Computed values

Task: estimate the r2SCAN+rVV10 result for the tetragonal (P42/nmc) phase of HfO2 doped with Mg on 3.12% of cation sites, with 1.56% of the O sites vacant for charge compensation (film constrained in plane to the (111) net of the polar phase, biaxially strained by +1%, own lowest-energy orientation, alloy modeled by one Hf31MgO63 SQS) (remark: the tetragonal cell is distorted, and is tetragonal only on average).
Answer: mean Born effective charge of Mg 2.30 e, mean Born effective charge of Hf 5.17 e and mean Born effective charge of O -2.58 e

Task: estimate the r2SCAN+rVV10 result for the tetragonal (P42/nmc) phase of HfO2 doped with Mg on 6.25% of cation sites, with 3.12% of the O sites vacant for charge compensation (film constrained in plane to the (001) net of the polar phase, biaxially strained by 0%, own lowest-energy orientation, alloy modeled by one Hf30Mg2O62 SQS) (remark: the tetragonal cell is distorted, and is tetragonal only on average).
Answer: mean Born effective charge of Mg 2.24 e, mean Born effective charge of Hf 5.15 e and mean Born effective charge of O -2.56 e

Task: estimate the r2SCAN+rVV10 result for Mg-doped polar orthorhombic Hf0.5Zr0.5O2 (Pca2₁) with Mg on 3.12% of cation sites and charge-compensating vacancies on 1.56% of O sites ((001) film, equibiaxial strain +3%, one SQS realization, cell contents Zr16Hf15MgO63).
Answer: mean Born effective charge of Mg 2.22 e, mean Born effective charge of Hf 5.21 e, mean Born effective charge of Zr 5.28 e and mean Born effective charge of O -2.62 e

Q: What does r2SCAN+rVV10 give for Mg-doped polar orthorhombic ZrO2 (Pca2₁) with Mg on 3.12% of cation sites and charge-compensating vacancies on 1.56% of O sites ((001) film, equibiaxial strain +1%, one SQS realization, cell contents Zr31MgO63)?
A: The mean Born effective charge of Mg is 2.27 e, the mean Born effective charge of Zr is 5.34 e and the mean Born effective charge of O is -2.66 e.